Computed values

crystal  method  result
elementary step Ta(CH3O)2(NH)* → Ta(CH3OH)(CH3O)N* on the N termination of ε-TaN(10-11)  rev-vdW-DF2  N-H distance in the transition state (breaking bond) 1.40 Å; O-H distance in the transition state (forming bond) 1.17 Å; magnitude of the transition state's imaginary frequency (rigid slab) 998 cm-1; net Bader charge on the adsorbate in the transition state -0.23 e; zero-point correction to the forward barrier -0.10 eV
loss of one H atom from adsorbed HN(CH3)2 to the N/Ti-terminated TiN(100) surface, leaving N(CH3)2* and H*  rev-vdW-DF2  N-H distance in the transition state (breaking bond) 1.53 Å; magnitude of the transition state's imaginary frequency (rigid slab) 406 cm-1; net Bader charge on the adsorbate in the transition state -0.15 e; zero-point correction to the forward barrier -0.20 eV
the reaction CNH* → CN* + H* on Rh(111)  rev-vdW-DF2  N-H distance in the transition state (breaking bond) 1.37 Å; magnitude of the transition state's imaginary frequency (rigid slab) 1127 cm-1; net Bader charge on the adsorbate in the transition state -0.39 e; zero-point correction to the forward barrier -0.19 eV
bond scission of adsorbed NH2NH that gives NH2N* and H* on molybdenum (111)  rev-vdW-DF2  N-H distance in the transition state (breaking bond) 1.26 Å; magnitude of the transition state's imaginary frequency (rigid slab) 949 cm-1; net Bader charge on the adsorbate in the transition state -0.83 e; zero-point correction to the forward barrier -0.21 eV